Simulation summary

InGaZnO4 (amorphous), Ga atom (neighbours O at 1.85, 1.87, 1.89 and 1.95 Å; nearest metal Zn at 3.12 Å; 3.78 Å from the defect) at an O vacancy (charge +2; the missing O was bonded to 3 In and 1 Ga; nearest metals In at 2.2 Å, Ga at 2.2 Å, In at 2.4 Å, In at 2.9 Å and Zn at 3.5 Å) | HSE06 on r2SCAN geometries (remark: such values missed their lab check; a learned potential made the glass) | NQCC C_Q for Ga-71: 19.1 MHz | quadrupolar asymmetry parameter η_Q: 0.49
Si27C18O45H54 model of organosilicate glass (SiCOH) with a methyl-to-silicon ratio of 2:3, one Cl2 molecule, guest in the most stable position of one cell, its centre 2.41 Å from the nearest atom of the empty glass, nearest guest–host pair Cl–H at 2.86 Å | r2SCAN+rVV10 (remark: not checked against measurements; the glass is a bond-switching model; for the intact gas, which may also react with the glass) | insertion energy (from the gas phase, negative when bound): -0.44 eV | zero-point energy correction to the solution energy: 0.02 eV
the aqueous cleavage of the Al-N bond of Al(OH)2(H2O)-NHAl(OH)2(H2O) (a cluster model of AlN) by H2O2 (keeping its O-O bond), 3 further explicit waters, etchant at 1 mol/L, a path on which the metal first binds the new group | ωB97M-V/SMD//B3LYP-D4 (remark: this method missed its lab check; the metal has fewer neighbors than in many solids, so may react far more easily than its film; the metal may hold too few waters; ωB97M-V's barriers on metals are below measured ones; forms with a further bridge, which can be much lower, were left out) | ΔG‡ at 25 °C (maximum rise in G from the reactants or any prior minimum): 55.7 kJ/mol | decadic logarithm of the Eyring–Polanyi rate per bond in s⁻¹ at 25 °C with etchant at 1 mol dm⁻³: 3.0
surface formed by adsorbing HCl on bare rutile TiO2(110) at an areal density of 0.9 nm⁻², 1.15 nm² surface cell | r2SCAN+rVV10 (remark: sensitive to the slab's thickness) | back bonds broken per computational cell: 0.0
breaking of the Si-N bond in a cluster model of SiCN, Si(CH3)2(NH2)-NHSiH3, on reaction with HF in the aqueous phase, plus 3 explicit H2O, etchant conc. 1 M, proceeding associatively | ωB97M-V/SMD//B3LYP-D4 (remark: this method missed its lab check; in ωB97M-V/SMD it lies below a neighboring minimum, so is no barrier from that side) | Gibbs free energy change from the isolated reactants to the second transition state (hydrogen transfer) at 25 °C: 23.2 kJ/mol
gas-phase reaction Si(CH3)3(N(CH3)2) + SiH(NH2)3 → SiH(CH3)3 + Si(NH2)3(N(CH3)2), second reactant: a molecular model of a hydride on nitride; surface modeled: silicon nitride | ωB97X-D3(BJ) | ΔS_r(T = 298 K, P = 1 bar): -18.2 J/(mol K) | ΔZPE of reaction: 2.0 kJ/mol
fluorinated (111)-oriented slab of bixbyite In2O3 with 3.4 × 10¹⁴ fluorine atoms per cm², ligand transfer F* + SiHCl(CH3)2 → H* + SiFCl(CH3)2, which hands H to a top In atom (originally bonded to 3 O and 3 F), 1.78 nm² surface cell | rev-vdW-DF2//r2SCAN+rVV10 (remark: not checked against measurements) | reactant adsorption energy before reaction (negative means binding): -0.38 eV | reaction energy from the separated reactants to the separated products: 0.08 eV | energy of the adsorbed product state with respect to the separated reactants: -0.42 eV | desorption energy of the product molecule: 0.50 eV
one Ti atom on a free-standing octahedral (1T) ZrS2 monolayer missing one S atom from the upper face and a nearest S atom from the lower face, at its final position after adsorption | r2SCAN+rVV10 | Ti Bader charge: 1.10 e | Hirshfeld atomic spin moment, Ti: 0.30 μB | total spin magnetic moment: 2 μB | shortest Ti–S distance d_min: 2.31 Å | shortest Ti–Zr distance d_min: 2.91 Å
near-interface trivalent silicon (two Si back bonds, one O back bond), Al2O3/SiO2 bilayer on Si(001), 0.6 Å beneath the top (001) surface of Si in contact with SiO2, interface 1 | HISS (remark: one site in one model; the same calculation in HSE06 failed its lab check) | U_eff = E(q+1) + E(q−1) − 2E(q) at q = 0: 1.16 eV
initially bare Si0.5Ge0.5(100), with buckled dimers (p(2×2)), after adsorbing 13.1 F per nm², 1.23 nm² surface cell | RPBE//r2SCAN+rVV10 (remark: a rebuilt layer, which a real surface needn't reach; one random arrangement of the alloy; r2SCAN+rVV10 missed its lab check on level shifts) | ΔE_vac vs. the unmodified surface (referenced to the potential deep in the slab): 1.22 eV
amorphous HfO2 with 6.7 OH per 100 Å² of surface, reaction [C4H4N]* + Hf(NMe2)4 → NMe2* + [C4H4N]Hf(NMe2)3 (Hf(NMe2)4 = tetrakis(dimethylamido)hafnium) at a full inhibitor layer of pyrrole (bound by pyrrole + OH* → C4H4N* + H2O; 3.3 per nm²), less one molecule per cell,, 1.19 nm² surface unit cell, gas-phase pressure of 10 Pa | transition-state theory on ωB97M-V//r2SCAN+rVV10 (remark: not checked against measurements; from a constrained structure, not a true saddle; one patch of a glass that a learned potential made; the products lie above the transition state; with estimated vibrations) | log10 of the forward rate constant from the adsorbed state (s⁻¹) at 250 °C: 0.3
the gas-phase dissociation TaCl3(OtBu)⁺ → TaCl3⁺ + OtBu | ωB97M-V//ωB97X-D3(BJ) (remark: not checked against measurements) | energy of dissociation at 0 K: 6.05 eV